DFT results

DFT-PBEsol gives trigonal AgCuAl in P3m1 (under uniaxial strain of -1.2% in the [0001] direction) a ⟨ε⊥⟩ of 0.378 %.